Pd2AgZn6 [P-62m], (10-10) surface, 6.4 Å film by PBEsol → E_surf 1.3 J/m^2
Hf2Pt2InSb [I-42d], (110) surface, 8.9 Å film by r2SCAN → E_surf 1.9 J/m^2
4H-elemental silver(10-11) surface [P6_3/mmc, No. 194], 6.6 Å thin film by r2SCAN → E_surf 1.0 J/m^2; vs experimental value: Ag (Fm-3m): mean surface energy 1.14 J/m² (crystal-vapour)
NiRu2GeSi2(110) surface [P4/mmm, No. 123], 4.2 Å thin film by vdW-DF2 (remark: doubtful: it includes the strain energy of another functional's geometry) → E_surf 0.6 J/m^2